RPBE//r2SCAN+rVV10 predicts that the reaction O-Mo(NtBu)2(NMe2)* + H2S → O-Mo(NtBu)2(SH)* + HNMe2 (co-reactant's ligand exchange; following O-H* + Mo(NtBu)2(NMe2)2 → O-Mo(NtBu)2(NMe2)* + HNMe2; the grafted Mo is bonded to one O of the surface) on α-cristobalite SiO2(101) with 4.9 Q3 silanols (single Si-OH) per nm² (1.63 nm² cell) (remark: r2SCAN+rVV10 missed its lab check on barriers) has a forward barrier from an intermediate state of 0.13 eV, an ETS − E(separated reactants) of 0.30 eV, a backward barrier from an intermediate of 0.09 eV and a maximum uphill energy along the full pathway through desorption, from any state to any later one of 0.46 eV.

RPBE//r2SCAN+rVV10 gives the reaction 2 As (top layer) → As2(g) + a dimer vacancy (desorption of a group V dimer) at the two atoms of one dimer (bare As and bare As) on c(4×4)β reconstruction of clean In0.5Ga0.5As(001) (the dimer is the middle one of its block, 1.38 nm² cell) (remark: not checked against measurements; for the first to leave a perfect terrace; no saddle was found; one random arrangement of the alloy) a barrier height of 2.88 eV.

RPBE//r2SCAN+rVV10 predicts that the reaction Ru(EtCp)2 → C14H17Ru* + H* (by C-H scission; Ru(EtCp)2 = bis(ethylcyclopentadienyl)ruthenium) on bare W(110) surface (1.13 nm² cell) (remark: r2SCAN+rVV10 missed its lab check on barriers; crowded by its periodic images; the adsorbed molecule has a nearly broken bond) has a transition-state energy relative to the adsorbed state of 0.33 eV.

ωB97M-V//r2SCAN+rVV10 predicts that the reaction C5H15N2OSi* + H* → C5H16N2OSi at a full inhibitor layer of tris(dimethylamino)(methyl)silane (bound by SiMe(NMe2)3 + H* → SiC5H15N2* + C2H7N; 1.8 per nm²) on amorphous Al2O3 with 7.2 OH per nm² (1.11 nm² cell) (remark: r2SCAN+rVV10 missed its lab check on layers' densities and losses; one patch of a glass that a learned potential made; the slab has a lower form) has an activation energy Ea of 0.86 eV, a ΔE_rxn to the adsorbed products of 0.69 eV, a reaction energy to the separated products of 2.00 eV and a by-product desorption energy of 1.31 eV.